Q: What does rev-vdW-DF2 give for Rb4PtPdF12 [No. 166] (biaxially strained by -2.4% in the (0001) plane, cell otherwise fixed)?
A: The strain energy per atom is 3.665 meV/atom and the mean biaxial stress (tension positive) is -1.478 GPa.

Q: What does DFT (PBE) give for ordered Ge0.375Si0.625 [No. 156] (biaxially strained by -1% in the (0001) plane)?
A: The strain energy per atom is 2.755 meV/atom and the mean biaxial stress (tension positive) is -2.054 GPa.

Q: What does DFT (PBEsol) give for CaSnO3 (calcium stannate) [No. 148] (+1% [0001] uniaxial strain, lateral dimensions fixed)?
A: The strain energy per atom is 0.536 meV/atom and the uniaxial normal stress (compression negative) is 1.703 GPa.

Q: What does DFT (PBE) give for Ga3NO3 [No. 166] (under uniaxial strain of -1% in the [11-20] direction)?
A: The strain energy per atom is 0.918 meV/atom and the uniaxial normal stress (compression negative) is -2.573 GPa.

Q: What does DFT (PBE) give for InAlNSb [No. 160] (-2.25% [1-100] uniaxial strain, lateral dimensions fixed) (remark: doubtful)?
A: The strain energy per atom is 2.822 meV/atom.

Task: estimate the MACE-MPA-0 (machine-learned potential) result for Li2H6SeSO10 [No. 1] (biaxially strained by +0.8% in the (010) plane).
Answer: strain energy per atom 0.210 meV/atom and mean biaxial stress (tension positive) 0.373 GPa

Task: estimate the PET-MAD-S 1.6 (machine-learned potential) result for defect pyrochlore CsW2O6 (biaxially strained by -3% in the (001) plane).
Answer: strain energy per atom 20.59 meV/atom and mean biaxial stress (tension positive) -7.746 GPa

Task: estimate the PET-OMat-S (machine-learned potential) result for Sr2MgWO6 (strontium magnesium tungstate) [No. 87] (under uniaxial strain of +0.8% in the [001] direction).
Answer: strain energy per atom 0.412 meV/atom and uniaxial normal stress (compression negative) 1.292 GPa

Task: estimate the PET-MAD-S 1.6 (machine-learned potential) result for Ta5NbV2C8 [No. 10] (under uniaxial strain of +1.5% in the [100] direction).
Answer: strain energy per atom 2.501 meV/atom and uniaxial normal stress (compression negative) 5.034 GPa

Task: estimate the MACE-MPA-0 (machine-learned potential) result for ordered TiGa0.5Al0.5 [No. 123] (+4.5% [110] uniaxial strain, lateral dimensions fixed).
Answer: strain energy per atom 16.79 meV/atom and uniaxial normal stress (compression negative) 7.157 GPa

Q: What does DFT (PBEsol) give for Ta3W2C5 [R-3m] (+3% biaxial strain in the (0001) plane, other dimensions held)?
A: The strain energy per atom is 46.57 meV/atom and the mean biaxial stress (tension positive) is 21.97 GPa.

Q: What does MACE-MPA-0 (machine-learned potential) give for HfWO4 [No. 14] (under uniaxial strain of -0.5% in the [010] direction)?
A: The strain energy per atom is 0.079 meV/atom and the uniaxial normal stress (compression negative) is -0.436 GPa.

Q: What does DFT-LDA give for MgGeN2 (magnesium germanium nitride) [No. 160] (biaxially strained by +2% in the (0001) plane)?
A: The strain energy per atom is 9.744 meV/atom and the mean biaxial stress (tension positive) is 6.413 GPa.

Q: What does DFT (PBEsol) give for AgCuAl2 [No. 99] (under uniaxial strain of -3% in the [100] direction) (remark: doubtful)?
A: The strain energy per atom is 4.704 meV/atom.

Q: What does DFT (PBEsol) give for ordered Cd0.2Hg0.8S [No. 160] (biaxially strained by -2.4% in the (0001) plane, cell otherwise fixed)?
A: The strain energy per atom is 13.07 meV/atom and the mean biaxial stress (tension positive) is -3.616 GPa.

Q: What does PET-OMAD-S (machine-learned potential) give for HfPtSi2 [No. 31] (biaxially strained by -1.2% in the (001) plane)?
A: The strain energy per atom is 3.848 meV/atom and the mean biaxial stress (tension positive) is -3.369 GPa.

Q: What does PET-OMat-S (machine-learned potential) give for ZrTi3Si3Ge [No. 6] (biaxially strained by +3.6% in the (001) plane, cell otherwise fixed)?
A: The strain energy per atom is 39.70 meV/atom and the mean biaxial stress (tension positive) is 10.18 GPa.

Q: What does DFT (PBE) give for Nb5O12 [No. 5] (biaxially strained by +1.6% in the (100) plane, cell otherwise fixed)?
A: The strain energy per atom is 3.352 meV/atom and the mean biaxial stress (tension positive) is 1.882 GPa.

Task: estimate the PET-OMAD-S (machine-learned potential) result for YScSi2O7 [No. 5] (biaxially strained by -0.8% in the (100) plane).
Answer: strain energy per atom 0.891 meV/atom and mean biaxial stress (tension positive) -1.496 GPa

Task: estimate the r2SCAN meta-GGA result for epsilon-FeSi [P213] (+0.8% biaxial strain in the (001) plane).
Answer: strain energy per atom 2.002 meV/atom and mean biaxial stress (tension positive) 3.837 GPa

Q: What does MACE-MPA-0 (machine-learned potential) give for Ba2ZnAsBi [No. 46] (under uniaxial strain of +0.8% in the [100] direction)?
A: The strain energy per atom is 0.364 meV/atom and the uniaxial normal stress (compression negative) is 0.413 GPa.

Q: What does DFT (PBE) give for cotunnite hafnium oxide [No. 62] (biaxially strained by -1% in the (010) plane)?
A: The strain energy per atom is 3.238 meV/atom and the mean biaxial stress (tension positive) is -4.922 GPa.

Task: estimate the DFT (PBEsol) result for rutile (titanium dioxide) (under uniaxial strain of +3% in the [001] direction).
Answer: strain energy per atom 10.37 meV/atom and uniaxial normal stress (compression negative) 10.56 GPa

Task: estimate the PET-OMat-S (machine-learned potential) result for a sheet of ordered W0.5Mo0.5O3 (biaxially strained in plane by +1.5%).
Answer: strain energy per atom 5.806 meV/atom and average in-plane stress σ2D (+ tensile, − compressive) 3.308 N/m